PBEsol run on lithium zirconium oxide Li2ZrO3 (Cmmm), (100) slab, slab thickness = 10.5 Å finished: ionisation energy = 5.01 eV
HSE06 run on Bi2S2Se (Immm), (010) slab, slab thickness = 13.8 Å finished: mean nearest-neighbour (NN) spacing = 2.710 angstrom, film thickness t from the outermost nuclear positions = 11.04 angstrom, minimum distance between any two atoms = 2.598 angstrom